First-principles data

MgZnSe2 in P-4m2, B at the Se position, an ordered alloy by DD-RSH-CAM (remark: this charge state isn't settled) => d_min(B–Se), q = +3 2.08 Å, B off-site displacement, q = +3 2.35 Å, d_min(B–Zn), q = 0 2.27 Å, B off-site displacement, q = 0 0.07 Å, d_min(B–Zn), q = -1 2.08 Å, B off-site displacement, q = -1 0.15 Å
ZnSe, B at the Se position by r2SCAN => d_min(B–Se), q = +3 1.99 Å, B off-site displacement, q = +3 2.39 Å